Calculated properties

At the DFT (PBE) level, a (11-20) slab of scandium aluminate (ScAlO3) [R3c] (10.2 Å slab) shows an average nearest-neighbour interatomic distance of 1.903 Å, a distance between the top and bottom atomic planes of the slab of 9.307 Å and a minimum distance between any two atoms of 1.819 Å.
According to DFT (PBE), the (010) surface of BiSbSTe2 [C2/m] (8.4 Å film) has an average nearest-neighbour interatomic distance of 2.675 Å, a distance between the top and bottom atomic planes of the slab of 9.246 Å and a minimum distance between any two atoms of 2.433 Å.
According to DFT (PBEsol), the hexagonal close-packed zinc(0001) surface (7.2 Å slab) has an average nearest-neighbour interatomic distance of 2.612 Å, a distance between the top and bottom atomic planes of the slab of 4.715 Å and a minimum distance between any two atoms of 2.612 Å.
According to DFT (PBE), the (110) surface of AuPdZn2 [Fm-3m] (4.4 Å film) has an average nearest-neighbour interatomic distance of 2.697 Å, a distance between the top and bottom atomic planes of the slab of 2.411 Å and a minimum distance between any two atoms of 2.680 Å.
According to DFT (PBEsol), the SnCdRh2(110) surface [Fm-3m] (4.5 Å slab) has an average nearest-neighbour interatomic distance of 2.711 Å, a distance between the top and bottom atomic planes of the slab of 2.834 Å and a minimum distance between any two atoms of 2.686 Å.
According to DFT (PBE), the Nb2SC(010) surface [Imm2] (6.4 Å slab) has an average nearest-neighbour interatomic distance of 2.190 Å, a distance between the top and bottom atomic planes of the slab of 7.857 Å and a minimum distance between any two atoms of 2.052 Å.
According to r2SCAN meta-GGA, the HfSi4C5(100) surface [I-4] (14.1 Å slab) has an average nearest-neighbour interatomic distance of 1.880 Å, a distance between the top and bottom atomic planes of the slab of 13.21 Å and a minimum distance between any two atoms of 1.768 Å.
At the DFT (PBEsol) level, the RhTi(11-20) surface [P-6m2] (5.7 Å slab) shows an average nearest-neighbour interatomic distance of 2.580 Å, a distance between the top and bottom atomic planes of the slab of 4.339 Å and a minimum distance between any two atoms of 2.561 Å.
According to DFT (PBEsol), the MnCaSi(100) surface [P4/nmm] (7.8 Å slab) has an average nearest-neighbour interatomic distance of 2.511 Å, a distance between the top and bottom atomic planes of the slab of 6.230 Å and a minimum distance between any two atoms of 2.268 Å.
At the DFT (PBE) level, the VHfSi4(010) surface [Amm2] (5.3 Å slab) shows an average nearest-neighbour interatomic distance of 2.496 Å, a distance between the top and bottom atomic planes of the slab of 3.975 Å and a minimum distance between any two atoms of 2.379 Å.
At the DFT (PBEsol) level, the B1 hafnium nitride(001) surface (6.8 Å slab) shows an average nearest-neighbour interatomic distance of 2.186 Å, a distance between the top and bottom atomic planes of the slab of 4.678 Å and a minimum distance between any two atoms of 2.119 Å.
According to r2SCAN meta-GGA, a (001) slab of ruthenium dioxide (RuO2) [P42/mnm] (4.6 Å slab) has an average nearest-neighbour interatomic distance of 1.870 Å, a distance between the top and bottom atomic planes of the slab of 2.961 Å and a minimum distance between any two atoms of 1.849 Å.
According to DFT (PBEsol), a (110) film of MnTe (about 10 Å thick, with Sn for the outermost Mn) has an average nearest-neighbour interatomic distance of 2.770 Å, a thickness between the outermost atoms of 9.518 Å and a separation between a replacement atom and the closest atom in the rest of the thin film of 2.974 Å.
At the DFT (PBE) level, the GaInS3(010) surface [Cm] (3.8 Å slab) shows an average nearest-neighbour interatomic distance of 2.270 Å, a distance between the top and bottom atomic planes of the slab of 2.631 Å and a minimum distance between any two atoms of 2.229 Å.
At the DFT (PBEsol) level, the La2CCl(11-20) surface [R-3m] (3.8 Å slab) shows an average nearest-neighbour interatomic distance of 2.496 Å, a distance between the top and bottom atomic planes of the slab of 2.048 Å and a minimum distance between any two atoms of 2.357 Å.
According to DFT (PBEsol), the TiGeSi(001) surface [C2/c] (6.5 Å slab) has an average nearest-neighbour interatomic distance of 2.567 Å, a distance between the top and bottom atomic planes of the slab of 4.655 Å and a minimum distance between any two atoms of 2.480 Å.
At the PBE+D3(BJ) level, a nanosheet of MoPI [P63mc] (3-layer-thick film) shows an average nearest-neighbour interatomic distance of 2.551 Å, a thickness between the outermost atoms of 15.92 Å and a mean layer spacing of 6.209 Å.
According to PBE+D3(BJ), a nanosheet of ordered Hf0.5Ti0.5SSe [Pm] (2-layer-thick film) has an average nearest-neighbour interatomic distance of 2.493 Å, a thickness between the outermost atoms of 9.084 Å and a mean layer spacing of 5.894 Å.
At the DFT (PBE) level, the HfCaO2Te(100) surface [I4mm] (5.7 Å slab) shows an average nearest-neighbour interatomic distance of 2.270 Å, a distance between the top and bottom atomic planes of the slab of 4.436 Å and a minimum distance between any two atoms of 2.005 Å.
According to DFT (PBEsol), the scheelite zirconium germanate(001) surface (13.2 Å slab) has an average nearest-neighbour interatomic distance of 1.836 Å, a distance between the top and bottom atomic planes of the slab of 12.33 Å and a minimum distance between any two atoms of 1.780 Å.
At the DFT (PBEsol) level, a (001) slab of cobalt aluminide (CoAl) [C2/m] (3.9 Å slab) shows an average nearest-neighbour interatomic distance of 2.421 Å, a distance between the top and bottom atomic planes of the slab of 2.423 Å and a minimum distance between any two atoms of 2.419 Å.
According to DFT (PBEsol), the WTa2CN2(010) surface [Amm2] (7.3 Å slab) has an average nearest-neighbour interatomic distance of 2.128 Å, a distance between the top and bottom atomic planes of the slab of 5.746 Å and a minimum distance between any two atoms of 2.041 Å.
According to PBE+D3(BJ), a nanosheet of yttrium monochloride (YCl) [R-3m] (3-layer-thick film) has an average nearest-neighbour interatomic distance of 2.762 Å, a thickness between the outermost atoms of 25.06 Å and a mean layer spacing of 9.348 Å.
According to DFT (PBEsol), the ordered ZnS0.5Se0.5(11-20) surface [P3m1] (3.9 Å slab) has an average nearest-neighbour interatomic distance of 2.271 Å, a distance between the top and bottom atomic planes of the slab of 2.467 Å and a minimum distance between any two atoms of 2.237 Å.